First-principles data

formula	case	theory	remark	quadrupole coupling C_Q of ¹⁷O [MHz]
amorphous InGaZnO₄ with a low mass density of 5.53 g cm⁻³	O atom (bonded to 1 In, 1 Ga and 2 Zn at 1.88 to 2.37 Å), melt-quench model no. 3, without defects	HSE06 on r²SCAN geometries	such values missed their lab check; a learned potential made the glass; the sign means little, as η is near 1	-4.04